DFT results

Within ωB97M-V/SMD//B3LYP-D4 with no outer waters, aqueous [Pt(NO3)(H2O)3]⁺ (square planar, singlet, ligand bound by 1 O; ligand, in any protonation state: nitrate) is found to have a Wiberg bond order from Pt to the ligand's O of 0.41, a lowest Wiberg bond order from Pt to water of 0.36 and a highest Wiberg bond order from Pt to water of 0.39.